Calculated properties

| compound | symmetry | case | theory | remark | surface energy σ [J m-2] |
|---|---|---|---|---|---|
| Ba2Zn | I4/mcm | (101) surface, 8.2 Å film | r2SCAN meta-GGA | - | 0.41 |
| WYB4 | Pbam | (010) slab, film thickness 11.6 Å | MACE-MPA-0 (machine-learned potential) | - | 2.31 |
| Pd2P | Fm-3m | (311) slab, film thickness 8.5 Å | HSE06 hybrid DFT | doubtful: it includes the strain energy of another functional's geometry | 1.03 |
| RhAs2 | P21/c | (001) slab, film thickness 11.2 Å | MS2 | doubtful: it includes the strain energy of another functional's geometry | 1.26 |
| Au3Pd2Ca2 | C2/m | (001) slab, film thickness 12.8 Å | vdW-DF3-opt1 | doubtful: it includes the strain energy of another functional's geometry | 1.28 |
| Nb2BaO6 | C2/m | (110) slab, film thickness 10.8 Å | r2SCAN meta-GGA | - | 0.62 |
| RbCl2F | Cm | (010) slab, film thickness 9.2 Å | HSE06 hybrid DFT | - | 0.10 |
| FeB-type ZrGe | - | (110) slab, film thickness 6.8 Å | PET-OMat-S (machine-learned potential) | - | 1.37 |
| TlAgO2 | R-3m | (11-20) slab, film thickness 3.4 Å | PET-OMAD-S (machine-learned potential) | - | 0.49 |
| In2RhBa | Cmcm | (001) slab, film thickness 4.0 Å | DFT (PBEsol) | - | 0.96 |
| HoAu2 | I4/mmm | (100) surface, 3.7 Å film | r2SCAN meta-GGA | - | 1.25 |
| PdCuZnAl | P4mm | (110) surface, 6.4 Å film | HISS | doubtful: it includes the strain energy of another functional's geometry | 1.30 |